First-principles data

When Nb2Fe [I4/mmm] is calculated with TPSS, the average DOS within approximately ±0.4 eV of the Fermi level is 0.863 states/eV per atom, the electron spin polarization in an energy window around E_F is 32.88 % and the largest atomic spin magnetic moment is 1.535 Bohr magnetons.
When MgCdTeSe [#123] (superlattice, 1/1 stacking) is calculated with LDA, the average DOS within approximately ±0.4 eV of the Fermi level is 0.249 states/eV per atom.
When RuPt4Au [Amm2] is calculated with HSE, the average DOS within approximately ±0.4 eV of the Fermi level is 1.006 states/eV per atom.
When Mn2FePb3 [#65] is calculated with MGGAC, the average DOS within approximately ±0.4 eV of the Fermi level is 0.510 states/eV per atom, the electron spin polarization in an energy window around E_F is -13.72 % and the largest atomic spin magnetic moment is 3.539 Bohr magnetons.
We ran r²SCAN on TiTcPdAl [#216] (remark: doubtful: the average over energy may be far from the value at the Fermi level itself, and can even change the other way) and found that its average DOS within approximately ±0.4 eV of the Fermi level is 0.211 states/eV per atom.
When Mg2NiAl [P63/mmc] is calculated with r²SCAN, the average DOS within approximately ±0.4 eV of the Fermi level is 0.348 states/eV per atom.
We ran HSE on Sc3Ru2Co [#123] and found that its average DOS within approximately ±0.4 eV of the Fermi level is 0.400 states/eV per atom.
We ran TM on Mn2Fe4SiGe [#123] (superlattice, 1/1 stacking) and found that its average DOS within approximately ±0.4 eV of the Fermi level is 0.679 states/eV per atom, its electron spin polarization in an energy window around E_F is -8.18 % and its largest atomic spin magnetic moment is 2.471 Bohr magnetons.